{"compound": "PdCu3", "space_group": "P4/mmm", "system": "neutral Cu vacancy (site 1 of 2), under -2% of biaxial strain in the (001) plane, 32-atom cell, Pd-rich", "method": "PBEsol", "E_f [eV]": 1.27}
{"compound": "ZnSnSeTe", "space_group": "R3m", "system": "neutral Te-on-Sn antisite defect, 28-atom simulation cell, with respect to the elemental phases", "method": "PBE+D3(BJ)", "E_f [eV]": 1.21}
{"compound": "AlGa2In2As5", "space_group": "Cm", "system": "neutral interstitial As, 30-atom simulation cell, with respect to the elemental phases", "method": "PET-MAD-S 1.6 (machine-learned potential)", "E_f [eV]": 2.94}
{"compound": "Bi2Te2Se", "space_group": "R-3m", "system": "neutral Bi vacancy defect, 35-atom simulation cell, with respect to the elemental phases", "method": "LDA", "remark": "doubtful: it includes the strain energy of another functional's geometry", "E_f [eV]": 2.85}